SrCePd2Sb2 in P-3m1 by r2SCAN+rVV10 → Js 0.061 T, P(EF) 58 %
Mn2Fe2Co2GaAl in #115 by r²SCAN → L* 79, CIELAB a* -8, CIE b* 10, chroma C* 13
Pd5AgGa in #123 by r²SCAN → atomic volume 15.9 A^3/atom
BaIr2Si2 in #70 by r²SCAN → mean net atomic charge of Ba from Bader analysis 1.33 e, mean net atomic charge of Ir from Bader analysis -1.77 e, mean net atomic charge of Si from Bader analysis 1.11 e
α-thallium tellurite in #50 by r2SCAN+rVV10 → calculated smallest direct band-gap energy Eg,dir 1.94 eV, calculated band-gap energy (incl. SOC) 1.85 eV
Ag2PdF4 in #14 by r²SCAN → Ag 4d orbital occupancy per atom 9.9, normalized first moment of the occupied Ag 4d projected density of states about the VBM -1.47 eV, Pd 4d orbital occupancy per atom 8.4, normalized first moment of the occupied Pd 4d projected density of states about the VBM -2.14 eV, F 2p orbital occupancy per atom 5.6, normalized first moment of the occupied F 2p projected density of states about the VBM -4.59 eV
TiH2Cl3 in P63/mmc by r2SCAN+U+rVV10 → electron band mass 12.00 m₀
CH3ClN4O4 in P21/c by r2SCAN+rVV10 shifted to the HSE06 gap → threshold energy for direct absorption of 1 per micrometer 6.29 eV, calculated energy difference ΔE (absorption onset minus band gap) 0.05 eV, threshold energy for direct absorption of 10 per micrometer 7.60 eV, α_dir(589 nm) 0.00 per μm, ideal solar cell efficiency for a 0.5 μm thick absorber with direct absorption only 0.0 %
Pt5In2S6 in #14 by r²SCAN → Pugh ratio (K/G) 3.13, longitudinal wave velocity 3.39 km/s, sound velocity vT (shear mode) 1.61 km/s, mean sound velocity vm 1.81 km/s, Debye characteristic temperature 196 K, minimum lattice contribution to the thermal conductivity 0.49 W/mK
Mg8Pt2In in #12 by r²SCAN → Fermi-level density of states 0.31 per eV per atom
Ra3SrZn2W2O12 in #160 by r²SCAN → calculated band-gap energy (incl. SOC) 3.33 eV
CuSn2SeS3 in #166 by r²SCAN → ε2^inter(0.5 eV) 2.6, ε2^inter(0.75 eV) 0.92, ε2^inter(1 eV) 0.68, ε2^inter(1.25 eV) 1.5, ε2^inter(1.5 eV) 3.9, ε2^inter(2 eV) 5.2
Zn5GaAl2 in #55 by r²SCAN → mean net atomic charge of Zn from Bader analysis -0.21 e, mean net atomic charge of Ga from Bader analysis -0.44 e, mean net atomic charge of Al from Bader analysis 0.75 e
Zr6CrIn2 in #189 by r²SCAN → In 5p orbital occupancy per atom 2.5, In 5p-band center vs. EF (occupied states) -1.97 eV
LiPaPd2As2 in #164 by r²SCAN → energy above the convex hull 0.0 meV/atom, E_coh per atom 4.53 eV atom⁻¹, volumetric mass density 9.63 g/cm³, ΔHf (incl. SOC) -0.884 eV atom⁻¹
YAgAu2Ga2 in P-3m1 by r²SCAN → enthalpy of formation -0.53 eV atom⁻¹
MgPd2Au6 in P42/mnm by r²SCAN → distance between the nearest palladium and gold atoms 2.82 Å, distance between the nearest magnesium and palladium atoms 2.83 Å, distance between the nearest magnesium and gold atoms 2.84 Å
Cu2OSe in #63 by r²SCAN → Drude plasma frequency 3.50 eV, root mean square (RMS) electron velocity on the Fermi surface 3.87 ×10⁵ m/s, product of electrical resistivity ρ and carrier mean free path λ 16.5 ×10⁻¹⁶ Ω m², smallest principal plasma frequency 2.46 eV, largest principal plasma frequency 4.27 eV, resistivity scaling figure of merit ρλ for the best axis 11.7 ×10⁻¹⁶ Ω m²
BaMo3(BO3)4 in #5 by r2SCAN+U → energy separation to the next valence band of the same spin 0.00 eV
La2Mg4CoPt in #38 by r²SCAN → Drude plasma frequency 2.64 eV, root mean square (RMS) electron velocity on the Fermi surface 3.51 ×10⁵ m/s, product of electrical resistivity ρ and carrier mean free path λ 27.8 ×10⁻¹⁶ Ω m², smallest principal plasma frequency 1.82 eV, largest principal plasma frequency 3.37 eV, resistivity scaling figure of merit ρλ for the best axis 18.6 ×10⁻¹⁶ Ω m²
Ni5GeB in #123 by r²SCAN → atomic volume 10.3 A^3/atom
Sc2Zr4In3N3 in #15 by r²SCAN → Sc 3d orbital occupancy per atom 1.7, Sc 3d-band center vs. EF (occupied states) -2.47 eV, Zr 4d orbital occupancy per atom 2.7, Zr 4d-band center vs. EF (occupied states) -2.72 eV, In 5s orbital occupancy per atom 1.2, In 5s-band center vs. EF (occupied states) -5.54 eV
CsMgInAs2 in C2/m by r2SCAN+rVV10 (remark: elastically unstable) → volumetric mass density 4.39 g/cm³
CaRhSn3 in #107 by r²SCAN → width of the photon-energy range with hyperbolic dispersion 0.00 eV, ⟨ε2^inter⟩ (800–2500 nm) 42
Y6Rh2Ga in #71 by r²SCAN → width of the photon-energy range with hyperbolic dispersion 0.00 eV, ⟨ε2^inter⟩ (800–2500 nm) 36
ScMoC2 in #194 by r²SCAN → ε2^inter(0.5 eV) 15, ε2^inter(0.75 eV) 13, ε2^inter(1 eV) 13, ε2^inter(1.25 eV) 15, ε2^inter(1.5 eV) 17, ε2^inter(2 eV) 17
CaLaPt2 in Amm2 by r²SCAN → ε2^inter(0.5 eV) 22, ε2^inter(0.75 eV) 27, ε2^inter(1 eV) 14, ε2^inter(1.25 eV) 10, ε2^inter(1.5 eV) 12, ε2^inter(2 eV) 16
CoNiIr4 in #36 by r²SCAN → ρλ figure of merit along the worst transport axis 15.5 ×10⁻¹⁶ Ω m²
C32H30Cl2N6Pd in #5 by r2SCAN+rVV10 → effective electron mass at 9° to the c direction 4.5 m₀, electron effective mass along the b axis 12 m₀, electron effective mass at 9° from the normal to the bc plane 20 m₀
Ca2Ag4InSn3 in #115 by r²SCAN → width of the photon-energy range with hyperbolic dispersion 0.00 eV, ⟨ε2^inter⟩ (800–2500 nm) 29
ZnIn2Te3S in #1 by r2SCAN+rVV10 shifted to the HSE06 gap → long-wavelength limit of the optical refractive index n∞ 2.83, electronic dielectric constant 7.99, refractive index at a wavelength of 589 nm 3.33, zero-frequency electronic birefringence Δn(0) 0.138, birefringence at 589 nm 0.261, threshold energy for direct absorption of 1 per micrometer 1.77 eV
Mg2Ni4Si3 in #64 by r²SCAN → ε2^inter(3 eV) 11, ε2^inter(5 eV) 8.3